NH2/NH3-terminated AlN(0001) (3:1, one adsorbate on each top Al atom), F atom (no bond to the surface; accepting 3 H bonds from N) of reacted hexafluorobutadiene (split into C4HF5 (with H from the slab, on N) and F (with no bond to the surface)), coverage 1.00 per nm² / r2SCAN+rVV10 (remark: the slab has an unscreened polarization field; other products may be lower) / shortest accepted hydrogen-bond distance r(H···A) with N as donor: 1.31 Å / Δz above the uppermost heavy atom of the adsorbate-free surface: 1.8 Å
a-Al2O3 with OH coverage of 7.2 nm⁻², Cl atom (no bond to the surface; accepting 3 H bonds from O) of reacted SiMeCl3 (split into CH3Cl2Si (on O) and Cl (with no bond to the surface)), coverage 0.90 per nm² / r2SCAN+rVV10 (remark: one small patch, and a learned potential made the glass; the surface is metastable, as it has a lower form; other products may be lower) / shortest accepted hydrogen-bond distance r(H···A) with O as donor: 1.88 Å / Δz above the uppermost heavy atom of the adsorbate-free surface: -0.6 Å